| formula | space group | system | theory | remark | result | lab value |
|---|---|---|---|---|---|---|
| Hf5Si3 | P63/mcm | substitutional gadolinium impurity at the hafnium site (GdHf) (8-fold site), site fraction 1/20 | DFT (PBEsol) | - | a-axis lattice constant 7.846 Å; cell parameter along the c axis 5.470 Å; average bond length at the dopant site (8 nearest neighbors) 2.816 Å; per-atom volume change ΔV/V0 1.275 % | - |
| Sc2O3 | R-3c | - | DFT (PBEsol) | - | calculated VBM–CBM gap 4.2 eV | Sc2O3 (cubic, Ia-3): band gap = 6.0 eV |
| Ti2MoGe2Si4 | C222 | (0 0 1) facet, 13.1 Å thick layer | PET-OMat-S (machine-learned potential) | - | surface energy 1.7 J m⁻² | - |
| ordered BaSe0.5Te0.5 | Pmmn | - | SCAN | - | volume per atom 40 Å³/atom | - |
| Mn3Rh2Pt | P-3m1 | (10-10) facet, 7.4 Å thick layer | r2SCAN meta-GGA | - | average DOS within approximately ±0.2 eV of the Fermi level 0.563 states/eV per atom; spin polarization near EF 42.98 %; maximum local spin moment 4.335 μB | - |
| MoCuAl4 | P4/mmm | (101) surface, 6.7 Å film | r2SCAN meta-GGA | - | mean NN distance 2.425 Å | - |
| VWRh6 | P-6m2 | Ti substituting for V, 1 in 6 | r2SCAN meta-GGA | - | a-axis lattice constant 5.429 Å; cell parameter along the c axis 4.320 Å; average bond length at the dopant site (12 nearest neighbors) 2.711 Å; per-atom volume change ΔV/V0 0.284 % | - |
| Ta3WCo8 | P3m1 | Nb substituting for Ta (next to 12 Co, 1 Ta and 3 W), 1 in 9 | r2SCAN+SOC | doubtful: it includes the strain energy of another functional's geometry | substitutional energy 0.2 eV | - |